With MACE-MPA-0 (machine-learned potential), we obtain for Co2Ag2GaSb (space group P-6m2) a C44 of 19.91 GPa, a polycrystalline Poisson's ratio ν (Hill average) of 0.372, a longitudinal sound velocity vl (polycrystalline) of 4.030 km s⁻¹, a transverse elastic wave velocity in the polycrystal of 1.822 km s⁻¹ and a Debye temperature from elastic wave velocities of 245.0 K.
With PET-OMat-S (machine-learned potential), we obtain for Co6Cu2AgAl6 (space group Fmmm) a ΔHf of -0.24 eV atom⁻¹.
With PBEsol, we obtain for CuIn3As2Se2 (space group P-4m2) a length of lattice vector a of 4.229 Å, a c-axis length of 11.71 Å, a calculated density of 5.675 g cm⁻³ and an average nearest-neighbor distance ⟨dNN⟩ of 2.544 Å.
Calculations on NdIr2Cd (space group Pmma) with r²SCAN yield a mean density of states in a window of roughly ±0.2 eV centred on EF of 0.830 states/eV per atom.